Calculated properties

Formula; Case; Method; Remark; Log10 of the rate constant in cm³ molecule⁻¹ s⁻¹ (100 °C, high-pressure limit); Log10 of the rate constant in cm³ molecule⁻¹ s⁻¹ (200 °C, high-pressure limit); Log10 of the rate constant in cm³ molecule⁻¹ s⁻¹ (300 °C, high-pressure limit); Log10 of the rate constant in cm³ molecule⁻¹ s⁻¹ (400 °C, high-pressure limit)
the gas-phase oxidative addition Ir(acac)(CO)2 + CH3CH2I → Ir(C2H5)(acac)I(CO)2; acac: acetylacetonate; transition-state theory with Eckart tunneling on PBE0-D3(BJ)//ωB97X-D3(BJ); "the same calculation in ωB97M-V missed its lab check on rates; may be far slower at low pressure; backside and radical paths weren't searched"; -38.0; -33.2; -30.0; -27.7
gas-phase reaction HF + Si(NH2)4 → NH3 + SiF(NH2)3; "second reactant: a molecular model of an amino group; surface modeled: silicon nitride"; transition-state theory with Eckart tunneling on r2SCAN-D4//ωB97X-D3(BJ); "not checked against measurements; part of the path wasn't followed, so the barrier may be higher; overstated, as the saddle lies below the reactants"; -12.3; -12.5; -12.6; -12.7
vapor-phase SiF2 insertion into a bond of SiH2Cl2 producing SiHCl2SiHF2; -; transition-state theory with Eckart tunneling on PW6B95-D3(BJ)//ωB97X-D3(BJ); "the same calculation in ωB97M-V missed its lab check on rates; may be far slower at low pressure"; -28.7; -25.6; -23.6; -22.2
gas-phase formation of SiHCl2SiCl3 and HCl from SiCl4 and SiH2Cl2 by silylation; -; transition-state theory with Eckart tunneling on CCSD(T)//ωB97X-D3(BJ); not checked against measurements; -54.7; -46.1; -40.5; -36.5
gas-phase reaction MoCl5 + SiH(OSiH3)3 → MoHCl4 + SiCl(OSiH3)3; "second reactant: a molecular model of a hydride; surface modeled: silica"; transition-state theory with Eckart tunneling on PBE0-D3(BJ)//ωB97X-D3(BJ); not checked against measurements; -20.1; -19.3; -18.7; -18.3
vapor-phase SiH2 insertion into a bond of SiH(CH3)3 producing CH3Si(CH3)2SiH3; -; transition-state theory with Eckart tunneling on ωB97M-V//ωB97X-D3(BJ); "this method missed its lab check on rates; in ωB97M-V at 300 °C it's limited by collisions, so only an upper bound; a lower saddle may exist; overstated, as the saddle lies below the reactants; may be far slower at low pressure"; -9.3; -9.3; -9.3; -9.5
gas-phase ligand exchange Ni(CH2CHCH2)Cp + AlH3 → NiH(CH2CHCH2) + AlH2Cp; -; transition-state theory with Eckart tunneling on PW6B95-D3(BJ)//ωB97X-D3(BJ); "not checked against measurements; in ωB97M-V at 300 °C it's limited by the products' separation, so only an upper bound; overstated, as the saddle lies below the reactants"; -22.6; -19.3; -17.1; -15.6
gas-phase abstraction Ru(chd)(CO)3 + NH2 → Ru(cyclo[CH2CHCHCHCHCH])(CO)3 + NH3; chd: 1,3-cyclohexadiene; transition-state theory with Eckart tunneling on PBE0-D3(BJ)//ωB97X-D3(BJ); not checked against measurements; -13.3; -13.2; -13.1; -13.1
the gas-phase ligand exchange Ti(N(CH3)2)4 + Al(CH3)3 → Ti(N(CH3)2)3(CH3) + Al(N(CH3)2)(CH3)2; -; transition-state theory with Eckart tunneling on PBE0-D3(BJ)//ωB97X-D3(BJ); "not checked against measurements; overstated, as the saddle lies below the reactants"; -17.4; -17.1; -16.8; -16.6
homogeneous gas reaction MoO2Cl2 + HCl → MoO(OH)Cl3 (addition route); -; transition-state theory with Eckart tunneling on ωB97M-V//ωB97X-D3(BJ); "not checked against measurements; part of the path wasn't followed, so the barrier may be higher; may be far slower at low pressure"; -22.8; -20.8; -19.5; -18.5
the gas-phase abstraction MoO2(acac)2 + H → MoO2(CH3C(O)CHC(CH2)O)(acac) + H2; acac: acetylacetonate; transition-state theory with Eckart tunneling on r2SCAN-D4//ωB97X-D3(BJ); not checked against measurements; -11.0; -10.9; -10.9; -10.8
the gas-phase reaction Hf(CH3)2Cp2 + SiH3NHSiH3 → Hf(N(SiH3)2)(CH3)2Cp + CpH; "second reactant: a molecular model of an imide bridge; surface modeled: silicon nitride"; transition-state theory with Eckart tunneling on r2SCAN-D4//ωB97X-D3(BJ); not checked against measurements; -32.2; -28.9; -26.7; -25.1
gas-phase reaction WCl5 + Si(OCH3)(OSiH3)3 → W(CH3O)Cl4 + SiCl(OSiH3)3; "second reactant: a molecular model of a methoxy group; surface modeled: silica"; transition-state theory with Eckart tunneling on PBE0-D3(BJ)//ωB97X-D3(BJ); "not checked against measurements; strong spin-orbit coupling is left out"; -21.6; -20.7; -20.1; -19.6
gas-phase reaction WCl5 + C6H5OH → W(OC6H5)Cl4 + HCl; "second reactant: a molecular model of a phenolic hydroxyl; surface modeled: an oxidised carbon mask, or a resist"; transition-state theory with Eckart tunneling on r2SCAN-D4//ωB97X-D3(BJ); "not checked against measurements; strong spin-orbit coupling is left out"; -15.0; -15.0; -15.0; -15.0
the gas-phase reaction MoH2Cp2 + Si(OH)4 → MoH2(OSi(OH)3)Cp + CpH; "second reactant: a molecular model of a silanol, in a model with no Si-H; surface modeled: silica"; transition-state theory with Eckart tunneling on PW6B95-D3(BJ)//ωB97X-D3(BJ); "not checked against measurements; part of the path wasn't followed, so the barrier may be higher"; -37.3; -32.8; -29.8; -27.7
the gas-phase insertion Si(CH3)3(N(CH3)2) + SiH2 → CH3N(CH3)Si(CH3)2SiH2CH3; -; transition-state theory with Eckart tunneling on ωB97M-V//ωB97X-D3(BJ); "this method missed its lab check on rates; may be far slower at low pressure"; -19.7; -18.8; -18.1; -17.6
gas-phase abstraction reaction of H atoms with ScCl3 to give ScCl2 and HCl; -; transition-state theory with Eckart tunneling on CCSD(T)//ωB97X-D3(BJ); "not checked against measurements; in ωB97M-V at 300 °C it's limited by the products' separation, so only an upper bound; overstated, as the saddle lies below the reactants; its basis overbinds saddles with such heavy atoms, so the barrier is probably too low"; -19.8; -17.2; -15.6; -14.4
gas-phase ligand exchange between SiH2I2 and Al(CH3)3 to form SiH2ICH3 and Al(CH3)2I; -; transition-state theory with Eckart tunneling on PW6B95-D3(BJ)//ωB97X-D3(BJ); not checked against measurements; -23.9; -22.1; -20.8; -19.9
gas-phase oxidative-addition pathway from PtCl2(CO) + SiH4 to PtH(SiH3)Cl2(CO); -; transition-state theory with Eckart tunneling on PBE0-D3(BJ)//ωB97X-D3(BJ); "the same calculation in ωB97M-V missed its lab check on rates; in ωB97M-V at 300 °C it's limited by collisions, so only an upper bound; part of the path wasn't followed, so the barrier may be higher; overstated, as the saddle lies below the reactants; may be far slower at low pressure"; -9.4; -9.3; -9.3; -9.3
homogeneous gas reaction MoOCl3 + CH3OH → Mo(CH3O)(OH)Cl3 (addition route); -; transition-state theory with Eckart tunneling on ωB97M-V//ωB97X-D3(BJ); "not checked against measurements; may be far slower at low pressure"; -24.0; -22.3; -21.0; -20.1
the gas-phase ligand exchange MoO2I2 + Si2H6 → MoH(O)2I + SiH3SiH2I; -; transition-state theory with Eckart tunneling on PBE0-D3(BJ)//ωB97X-D3(BJ); not checked against measurements; -28.7; -25.7; -23.8; -22.4
gas-phase ligand exchange Mo(CH2CHCH2)Cp(CO)2 + BH3 → MoHCp(CO)2 + BH2CH2CHCH2; -; transition-state theory with Eckart tunneling on PBE0-D3(BJ)//ωB97X-D3(BJ); not checked against measurements; -24.3; -20.5; -18.1; -16.7
the gas-phase ligand exchange Co(acac)2 + AlH3 → CoH(acac) + AlH2(acac); acac: acetylacetonate; transition-state theory with Eckart tunneling on PBE0-D3(BJ)//ωB97X-D3(BJ); "not checked against measurements; in ωB97M-V at 300 °C it's limited by collisions, so only an upper bound; one step's saddle wasn't found in DFT; overstated, as the saddle lies below the reactants"; -9.4; -9.3; -9.3; -9.2
gas-phase oxidative-addition pathway from PtCl2(CO) + H2 to PtH2Cl2(CO); -; transition-state theory with Eckart tunneling on ωB97M-V//ωB97X-D3(BJ); "this method missed its lab check on rates; overstated, as the saddle lies below the reactants; may be far slower at low pressure"; -10.2; -10.4; -10.6; -10.7